{"compound": "Ru (0001), bare", "system": "reaction [C3H7O]* + HfCl4 → Cl* + [C3H7O]HfCl3 at a full inhibitor layer of isopropanol (bound by iPrOH → C3H7O* + ½ H2; 3.8 per nm²), 1.57 nm² periodic slab, gas held at 10 Pa", "method": "transition-state theory on rev-vdW-DF2//r²SCAN+rVV10", "remark": "not checked against measurements; from a constrained structure, not a true saddle; the top may be a constrained point on the way into the layer; with estimated vibrations", "log10 of the rate constant of the reaction from the adsorbed state in s⁻¹ (250 °C)": 5.4}
{"compound": "bare Cu(111)", "system": "reaction nPrCOOH → C4H7O2* + H* (by C-H scission; nPrCOOH = butanoic acid), 0.88 nm² cell, gas at 10 Pa", "method": "transition-state theory on optB88-vdW//r²SCAN+rVV10", "remark": "r2SCAN+rVV10 missed its lab check on sticking probabilities; with estimated vibrations", "log10 of the rate constant of the reaction from the adsorbed state in s⁻¹ (250 °C)": 0.3}
{"compound": "hydroxylated m-ZrO2(-111) surface (4.5 bridging OH/nm²)", "system": "reaction Hf(NMe2)4 → Hf(NMe2)3* + NMe2* (Hf(NMe2)4 = tetrakis(dimethylamido)hafnium), 1.33 nm² periodic slab, gas held at 10 Pa", "method": "transition-state theory on ωB97M-V//r²SCAN+rVV10", "remark": "r2SCAN+rVV10 missed its lab check on sticking probabilities; includes a rearrangement of the surface; with estimated vibrations", "log10 of the rate constant of the reaction from the adsorbed state in s⁻¹ (250 °C)": -1.0}
{"compound": "a-SiO2 with a surface OH coverage of 4.1 per nm²", "system": "reaction O-H* + RuCp2 → O-Ru(C5H5)* + CpH (RuCp2 = bis(cyclopentadienyl)ruthenium) at a full inhibitor layer of butylphosphonic acid (bound by BuPO3H2 + OH* → PC4H10O3* + H2O; 3.4 per nm²), less one molecule per cell,, 1.45 nm² periodic slab, gas held at 10 Pa", "method": "transition-state theory on HSE06-D3(BJ)//r²SCAN+rVV10", "remark": "not checked against measurements; an unconfirmed saddle; one patch of a glass that a learned potential made; the slab has a lower form; with estimated vibrations", "log10 of the rate constant of the reaction from the adsorbed state in s⁻¹ (250 °C)": -12.7}
{"compound": "amorphous Si3N4 with surface densities of 4.3 NH2 and 4.3 NH per nm²", "system": "reaction N-H* + HfCl4 → N-HfCl3* + HCl at a full inhibitor layer of 1,2-ethanedithiol (bound by ethanedithiol + NH2* → C2H5S2* + NH3; 3.4 per nm²), less one molecule per cell,, 1.16 nm² periodic slab, gas held at 10 Pa", "method": "transition-state theory on rev-vdW-DF2//r²SCAN+rVV10", "remark": "not checked against measurements; a lower path may exist; an unconfirmed saddle; its edge-sharing tetrahedra may be unusually reactive; one patch of a glass that a learned potential made; the reference layer relaxed to a lower form; the slab has a lower form; with estimated vibrations", "log10 of the rate constant of the reaction from the adsorbed state in s⁻¹ (250 °C)": -2.1}
{"compound": "amorphous Al2O3 with 7.2 OH per nm²", "system": "reaction O-H* + Ru(tmm)(CO)3 → O-Ru(CO)3(tmm·H)* (Ru(tmm)(CO)3 = tricarbonyl(trimethylenemethane)ruthenium) at a full inhibitor layer of bis(dimethylamino)dimethylsilane (bound by SiMe2(NMe2)2 + H* → SiC4H12N* + C2H7N; 1.8 per nm²), 1.11 nm² cell, gas at 10 Pa", "method": "transition-state theory on HSE06-D3(BJ)//r²SCAN+rVV10", "remark": "not checked against measurements; an unconfirmed saddle; one patch of a glass that a learned potential made; the slab has a lower form; with estimated vibrations", "log10 of the rate constant of the reaction from the adsorbed state in s⁻¹ (250 °C)": -3.4}
{"compound": "Mo (110), bare", "system": "reaction MoO2(acac)2 → C10H13MoO6* + H* (by C-H scission; MoO2(acac)2 = bis(acetylacetonato)dioxomolybdenum) at a full inhibitor layer of acetylacetone (enol) (bound by Hacac → C5H7O2* + ½ H2; 3.3 per nm²), 1.54 nm² periodic slab, gas held at 10 Pa", "method": "transition-state theory on rev-vdW-DF2//r²SCAN+rVV10", "remark": "not checked against measurements; an unconfirmed saddle; with estimated vibrations", "log10 of the rate constant of the reaction from the adsorbed state in s⁻¹ (250 °C)": -9.7}
{"compound": "a-HfO2 with a surface OH coverage of 6.7 per nm²", "system": "reaction HfI4 → HfI4* (between the inhibitors) at a full inhibitor layer of (dimethylamino)trimethylsilane (bound by SiMe3(NMe2) + H* → SiC3H9* + C2H7N; 2.5 per nm²), less one molecule per cell,, 1.19 nm² periodic slab, gas held at 10 Pa", "method": "transition-state theory on HSE06-D3(BJ)//r²SCAN+rVV10", "remark": "not checked against measurements; a higher saddle may lie on the way; a lower path may exist; from a constrained structure, not a true saddle; one patch of a glass that a learned potential made; the top may be a constrained point on the way into the layer; with estimated vibrations", "log10 of the rate constant of the reaction from the adsorbed state in s⁻¹ (250 °C)": 4.4}
{"compound": "Cu2O(100) with 5.6 bridging OH per 100 Å² (model for the native oxide on copper)", "system": "reaction Hf(NEtMe)4 → Hf(NEtMe)3* + NEtMe* (with further changes of bonds; Hf(NEtMe)4 = tetrakis(ethylmethylamido)hafnium), 1.43 nm² periodic slab, gas held at 10 Pa", "method": "transition-state theory on rev-vdW-DF2//r²SCAN+rVV10", "remark": "this method missed its lab check on sticking probabilities; a higher saddle may lie on the way; an unconfirmed saddle; from a constrained structure, not a true saddle; with estimated vibrations", "log10 of the rate constant of the reaction from the adsorbed state in s⁻¹ (250 °C)": 7.5}
{"compound": "a-Ta2O5 with a surface OH coverage of 4.7 per nm²", "system": "reaction SiMe3(NMe2) → SiMe3* + NMe2* (SiMe3(NMe2) = (dimethylamino)trimethylsilane), 1.27 nm² periodic slab, gas held at 10 Pa", "method": "transition-state theory on HSE06-D3(BJ)//r²SCAN+rVV10", "remark": "r2SCAN+rVV10 missed its lab check on sticking probabilities; one patch of a glass that a learned potential made; the slab has a lower form; with estimated vibrations", "log10 of the rate constant of the reaction from the adsorbed state in s⁻¹ (250 °C)": 5.2}
{"compound": "W (110), bare", "system": "reaction [C2H3O2]* + MoCp2H2 → H* + [C2H3O2]MoH(C5H5)2* (MoCp2H2 = bis(cyclopentadienyl)dihydridomolybdenum) at a full inhibitor layer of acetic acid (bound by AcOH → C2H3O2* + ½ H2; 7.4 per nm²), less one molecule per cell,, 1.48 nm² periodic slab, gas held at 10 Pa", "method": "transition-state theory on optB88-vdW//r²SCAN+rVV10", "remark": "not checked against measurements; from a constrained structure, not a true saddle; with estimated vibrations", "log10 of the rate constant of the reaction from the adsorbed state in s⁻¹ (250 °C)": -59.8}
{"compound": "bare TiN(100)", "system": "reaction [C4H7O]* + Ru(EtCp)2 → EtCp* + [C4H7O]Ru(EtCp)* (Ru(EtCp)2 = bis(ethylcyclopentadienyl)ruthenium) at a full inhibitor layer of butanal (bound by butanal → C4H7O* + ½ H2; 5.6 per nm²), less one molecule per cell,, 1.78 nm² cell, gas at 10 Pa", "method": "transition-state theory on optB88-vdW//r²SCAN+rVV10", "remark": "not checked against measurements; from a constrained structure, not a true saddle; with estimated vibrations", "log10 of the rate constant of the reaction from the adsorbed state in s⁻¹ (250 °C)": -27.3}
{"compound": "Co (0001), bare", "system": "reaction [C5H7O2]* + Hf(NMe2)4 → NMe2* + [C5H7O2]Hf(NMe2)3* (Hf(NMe2)4 = tetrakis(dimethylamido)hafnium) at a full inhibitor layer of acetylacetone (enol) (bound by Hacac → C5H7O2* + ½ H2; 2.7 per nm²), less one molecule per cell,, 1.47 nm² periodic slab, gas held at 10 Pa", "method": "transition-state theory on rev-vdW-DF2//r²SCAN+rVV10", "remark": "not checked against measurements; from a constrained structure, not a true saddle; with estimated vibrations", "log10 of the rate constant of the reaction from the adsorbed state in s⁻¹ (250 °C)": 8.8}
{"compound": "amorphous MoO3, OH coverage 4.1 nm⁻² (native MoOx model)", "system": "reaction MoCl5 → MoCl4* + Cl* at a full inhibitor layer of butanethiol (bound by BuSH + OH* → C4H9S* + H2O; 4.1 per nm²), less one molecule per cell,, 1.46 nm² periodic slab, gas held at 10 Pa", "method": "transition-state theory on optB88-vdW//r²SCAN+rVV10", "remark": "not checked against measurements; a structure isn't fully relaxed; from a constrained structure, not a true saddle; may be too low, as electrons probably enter the slab's coarsely sampled conduction band; one patch of a glass that a learned potential made; with estimated vibrations", "log10 of the rate constant of the reaction from the adsorbed state in s⁻¹ (400 °C)": 7.5}
{"compound": "a-TiO2 with a surface OH coverage of 4.1 per nm²", "system": "reaction Ru(tmm)(CO)3 → Ru(tmm)(CO)2* + CO (Ru(tmm)(CO)3 = tricarbonyl(trimethylenemethane)ruthenium) at a full inhibitor layer of acetylacetone (enol) (bound by Hacac + OH* → C5H7O2* + H2O; 2.0 per nm²), 1.46 nm² periodic slab, gas held at 10 Pa", "method": "transition-state theory on ωB97M-V//r²SCAN+rVV10", "remark": "not checked against measurements; an unconfirmed saddle; one patch of a glass that a learned potential made; with estimated vibrations", "log10 of the rate constant of the reaction from the adsorbed state in s⁻¹ (250 °C)": -5.9}